{"formula": "O1-NiO2", "sg": "P-3m1", "case": "started as C2/m", "xc": "RPA@r2SCAN", "energy difference ΔE with respect to the P-3m1 phase [meV atom⁻¹]": -0.08}
{"formula": "SrPb3Po4", "sg": "Pm-3m", "xc": "hybrid DFT (HSE06)", "ν_VRH": 0.267, "polycrystalline longitudinal elastic wave velocity v_l [km/s]": 2.795, "aggregate shear-wave velocity V_S [km/s]": 1.577, "Debye temperature from elastic wave velocities [K]": 156.0}
{"formula": "KLiNb2S6", "sg": "R3", "case": "+2% biaxial strain in the (10-10) plane", "xc": "DFT (r2SCAN)", "volume [Å³ per atom]": 26.8}
{"formula": "C14H16N2O6", "sg": "P-1", "xc": "HSE06+D3(BJ)", "theoretical band gap E_g [eV]": 2.60}
{"formula": "MgHg2Zn3Te6", "sg": "Pmm2", "case": "at 1 GPa", "xc": "DFT (PBEsol)", "volume [Å³ per atom]": 30.2}
{"formula": "Na2Sb2SeS3", "sg": "R-3m", "xc": "MS-B86bl", "remark": "doubtful: it includes the strain energy of another functional's geometry", "energy relative to the Pm ordering [meV atom⁻¹]": 3.453}
{"formula": "HfMnRhFe", "sg": "P4/nmm", "xc": "DFT (r2SCAN)", "theoretical band gap E_g [eV]": 0.00}
{"formula": "Cd2ZnS2Te", "sg": "P3m1", "xc": "DFT-LDA", "volume [Å³ per atom]": 24.6}
{"formula": "Ge5Se7", "sg": "C2/m", "case": "+3% uniaxial strain along [100], other dimensions held", "xc": "DFT (r2SCAN)", "avg. NN distance r_NN [Å]": 2.559, "minimum distance from Ge to its nearest neighbors [Å]": 2.520, "maximum distance from Ge to its first-shell neighbors [Å]": 3.391}
{"formula": "Au4AgAl", "sg": "C2/m", "xc": "DFT (r2SCAN)", "density of states within about 0.2 eV of the Fermi energy [states/eV per atom]": 0.284}
{"formula": "LaAgSeSO8", "sg": "P3m1", "case": "-1.2% biaxial strain in the (0001) plane", "xc": "DFT (r2SCAN)", "theoretical band gap E_g [eV]": 3.10}
{"formula": "Ta5Nb3N8", "sg": "Amm2", "xc": "TM", "E_f [eV per atom]": -1.21}
{"formula": "NbAuGa", "sg": "P-6m2", "xc": "DFT (r2SCAN)", "Debye temperature from elastic wave velocities [K]": 309.3}
{"formula": "Cd4AgAl3", "sg": "P4/mmm", "xc": "LDA (VWN)", "density of states within about 0.2 eV of the Fermi energy [states/eV per atom]": 0.373}
{"formula": "Ag2InF5", "sg": "Cmcm", "case": "-1% biaxial strain in the (010) plane", "xc": "DFT (PBEsol)", "hole eff. mass (directional harmonic avg.) [m_e]": 3.022}
{"formula": "Bi3InS2Te4", "sg": "R3m", "xc": "DFT (r2SCAN)", "remark": "doubtful: it includes the strain energy of another functional's geometry", "E_f [eV per atom]": -0.34}